Simulation summary

HSE06+D3(BJ) gives V_S near the h-BN/1L-MoS2 interface (1.5 Å from interface 1, on the MoS2 monolayer side) (remark: one site in one model; one charge is only metastable; includes a wider rearrangement of the stack; a broken-symmetry spin state; this method missed its lab check) a (-1/-2) charge transition level above the VBM of monolayer MoS2 of 2.21 eV.